amorphous SiO2 with 4.1 OH per nm², reaction O-H* + O-GeCl3* → (O)2GeCl2* + HCl (later ligand exchange; following O-H* + GeCl4 → O-GeCl3* + HCl; the grafted Ge is bonded to one O of the surface), 1.45 nm² cell by transition-state theory on rev-vdW-DF2//r2SCAN+rVV10 (remark: r2SCAN+rVV10 missed its lab check on barriers; a higher saddle may lie on the way; one patch of a glass that a learned potential made) => log k (base 10, s⁻¹), 100 °C -2.4, log k (base 10, s⁻¹), 200 °C 0.7, log k (base 10, s⁻¹), 300 °C 2.7, log k (base 10, s⁻¹), 400 °C 4.1